{"compound": "Gd2GeMoO8", "space_group": "I-4", "method": "r²SCAN", "magnetic moment [μB/atom]": 0.00}
{"compound": "NaCaBiCl6", "space_group": "Imm2", "method": "r2SCAN+rVV10", "magnetic moment [μB/atom]": 0.00}
{"compound": "Zr2Ti3GaSn3", "space_group": "P63/mcm", "method": "r²SCAN", "magnetic moment [μB/atom]": 0.00}
{"compound": "Mn2BiSb", "space_group": "P63/mmc", "method": "r²SCAN", "magnetic moment [μB/atom]": 2.02}
{"compound": "tungsten pentafluoride", "space_group": "C2/c", "method": "r2SCAN+U+rVV10", "remark": "the magnetic order is undecided", "magnetic moment [μB/atom]": 0.17}
{"compound": "LiYZrO4", "space_group": "Pca21", "method": "r²SCAN", "magnetic moment [μB/atom]": 0.00}
{"compound": "Cs2NaPbCl6", "space_group": "Fm-3m", "method": "r2SCAN+rVV10", "remark": "the magnetic order is undecided", "magnetic moment [μB/atom]": 0.00}
{"compound": "Na2TlIn3", "space_group": "R-3m", "method": "r²SCAN", "magnetic moment [μB/atom]": 0.00}
{"compound": "cesium thorate", "space_group": "C2/m", "method": "r2SCAN+rVV10", "magnetic moment [μB/atom]": 0.00}
{"compound": "KTb(SO4)2", "space_group": "P-3m1", "method": "r²SCAN", "remark": "4f moments left out", "magnetic moment [μB/atom]": 0.00}
{"compound": "Mn5P2Se2", "space_group": "P-3m1", "method": "r2SCAN+rVV10", "magnetic moment [μB/atom]": 0.00}
{"compound": "Cd2FeOCl5", "space_group": "C2/m", "method": "r2SCAN+U", "magnetic moment [μB/atom]": 0.00}